We ran r2SCAN+rVV10 on C₂₆H₄₈Cl₂P₂Pd [No. 1] and found that its CBM effective mass is 4.70 m₀.

We ran r2SCAN on Na₂VAs₂ [No. 72] and found that its CBM effective mass is 0.37 m₀.

We ran r2SCAN+U on RbCeTa₂O₇ [No. 123] and found that its CBM effective mass is 0.56 m₀.

When palmierite-type Ba₃Nb₂O₈ is calculated with r2SCAN, the CBM effective mass is 0.55 m₀.

We ran r2SCAN on K₂PbO₂ [No. 2] and found that its CBM effective mass is 0.86 m₀.

When Cs3KTe4 [Immm] is calculated with r2SCAN+rVV10, the CBM effective mass is 0.39 m₀.

When Rb₃RuO₃ [No. 63] is calculated with r2SCAN, the CBM effective mass is 22.00 m₀.

When Cu₂FeAsO₆ [No. 1] is calculated with r2SCAN+U, the CBM effective mass is 15.00 m₀.

We ran r2SCAN+rVV10 on Fr₂NbSCl₅ [No. 107] and found that its CBM effective mass is 2.60 m₀.

We ran r2SCAN+rVV10 on CsMgScBr₆ [No. 149] and found that its CBM effective mass is 20.00 m₀.

We ran r2SCAN on LiMg2TcN4 [Pmn21] and found that its CBM effective mass is 2.00 m₀.

We ran r2SCAN on TlBaVO₄ [No. 62] and found that its CBM effective mass is 3.10 m₀.

When PbAlO(BO3) [Pnma] is calculated with r2SCAN, the CBM effective mass is 0.92 m₀.

When C₄H₁₂Br₄PtS₂ [No. 14] is calculated with r2SCAN+rVV10, the CBM effective mass is 2.20 m₀.

When MnTiV₄O₁₂ [No. 5] is calculated with r2SCAN+U, the CBM effective mass is 6.80 m₀.

We ran r2SCAN on CdCrPa₂O₈ [No. 82] and found that its CBM effective mass is 7.60 m₀.

We ran r2SCAN on KHg₃F₇ [No. 12] and found that its CBM effective mass is 0.44 m₀.

We ran r2SCAN on Pr₂TiO₅ [No. 62] and found that its CBM effective mass is 2.80 m₀.

We ran r2SCAN on KLi₂TlF₆ [No. 146] and found that its CBM effective mass is 0.82 m₀.

When Cs₂RbBiF₆ [No. 225] is calculated with r2SCAN, the CBM effective mass is 1.40 m₀.

We ran r2SCAN+rVV10 on C₁₄H₁₆O₂ [No. 4] and found that its CBM effective mass is 8.60 m₀.

When C₁₅H₁₃FN₂S [No. 2] is calculated with r2SCAN+rVV10, the CBM effective mass is 7.20 m₀.

We ran r2SCAN on wurtzite CuH and found that its CBM effective mass is 0.42 m₀.

We ran r2SCAN+rVV10 on K3AuBr2 [I4/mmm] and found that its CBM effective mass is 0.57 m₀.